Simulation summary

## TiNbRu3Al (space group Amm2)
r2SCAN results
energy of formation: -0.73 eV per atom

## CdClLiSe (space group R3m)
PET-OMAD-S (machine-learned potential) results
energy of formation: -1.11 eV per atom

## Nb3Mo3AlSn (space group R3)
PET-OMAD-S (machine-learned potential) results
energy of formation: -0.17 eV per atom

## C2Ge2Hf3Ti (space group P3m1)
HSE06 results
energy of formation: -0.89 eV per atom

## titanium niobium nitride (Ti2NbN3) (space group Immm)
r2SCAN results
energy of formation: -1.68 eV per atom

## Fe-Au compound FeAu3 (space group Pmmn)
PBEsol results
energy of formation: 0.13 eV per atom

## Ta2Mo2S7Se (space group P3m1)
LDA results
remark: doubtful: it includes the strain energy of another functional's geometry
energy of formation: -1.09 eV per atom

## hafnium vanadium indium nitride (HfVInN) (space group P-3m1)
PBEsol results
energy of formation: -0.91 eV per atom

## Pt-Pd-Hg compound Pt2Pd2Hg (space group Immm)
PET-OMat-S (machine-learned potential) results
energy of formation: 0.01 eV per atom

## BiCa2Cd2P2SbSr2 (space group Cm)
PET-OMAD-S (machine-learned potential) results
energy of formation: -0.87 eV per atom

## magnesium iridium phosphide (Mg2Ir2P) (space group P4/mbm)
PBEsol results
energy of formation: -0.42 eV per atom

## Sc-Ni-Hg compound Sc3Ni2Hg (space group P4/mmm)
rMS-RPBEl results
energy of formation: -0.50 eV per atom

## Ga2SbTe4 (space group I4/m)
PET-OMAD-S (machine-learned potential) results
energy of formation: -0.14 eV per atom

## CaLuNO (space group Pmma)
PBEsol results
energy of formation: -2.29 eV per atom

## TiMoS2Se2 (space group P-6m2)
LDA results
energy of formation: -1.04 eV per atom

## Cs5H4F (space group R-3m)
HSE06 results
remark: doubtful: it includes the strain energy of another functional's geometry
energy of formation: -0.68 eV per atom